Computed values

Ca2RhPt2 in Immm by r²SCAN → width of the hyperbolic frequency range 0.00 eV, absorptive part ε2 of the interband dielectric function averaged from 800 to 2500 nm 26
Fe2OF2 in C2/c by r²SCAN+U → hull distance 43 meV/atom, theoretical density 4.69 g cm⁻³